DFT results

chalcopyrite As2CdSi (start: r²SCAN) was studied in GW (G₀W₀@r2SCAN), where its theoretical energy band gap equals 1.49 eV. As measured, it has a band gap of 1.6 eV.
Within r2SCAN+rVV10, BiGaSn2 (I-42d) is found to have a theoretical energy band gap of 0.00 eV.
Within DFT-HSE06, Ga3O7P (R3m) is found to have a theoretical energy band gap of 5.51 eV.
Cd3Se16VZn12 (R3m) was studied in DFT-r2SCAN, where its theoretical energy band gap equals 0.33 eV.